Crystal  Space group  System  Functional  Result
AlCu  Pm-3m  -  PBEsol  mean density of states in a window of roughly ±0.2 eV centred on E$_{F}$ 0.342 states/eV per atom; average band velocity magnitude at E$_{F}$ 9.045 10⁵ m/s
VN  P6$_{3}$/mmc  -  LDA  mean density of states in a window of roughly ±0.2 eV centred on E$_{F}$ 0.460 states/eV per atom; average band velocity magnitude at E$_{F}$ 2.798 10⁵ m/s; E − E$_{rocksalt}$ -87.82 meV atom⁻¹
PdVGeSi  Pm  constrained to the PdNiGeSi lattice  r2SCAN  mean density of states in a window of roughly ±0.2 eV centred on E$_{F}$ 0.535 states/eV per atom
NbTiO$_{4}$  Cmmm  -  PBEsol  mean density of states in a window of roughly ±0.2 eV centred on E$_{F}$ 0.592 states/eV per atom
SbVP2Br2  P-6m2  -  LDA  mean density of states in a window of roughly ±0.2 eV centred on E$_{F}$ 0.574 states/eV per atom
V4AlSiC2  Pm  at 20 GPa  PBEsol  mean density of states in a window of roughly ±0.2 eV centred on E$_{F}$ 0.522 states/eV per atom
CuGaO$_{2}$  R3m  under biaxial strain of +2.4% in the (10-10) plane, other dimensions fixed  LDA  mean density of states in a window of roughly ±0.2 eV centred on E$_{F}$ 0.347 states/eV per atom; average band velocity magnitude at E$_{F}$ 1.813 10⁵ m/s; strain energy E$_{s}$ 9.854 meV atom⁻¹; half-trace of the in-plane stress tensor (compression negative) 5.707 GPa
Ge3SiC2  P3m1  -  SCAN  mean density of states in a window of roughly ±0.2 eV centred on E$_{F}$ 0.281 states/eV per atom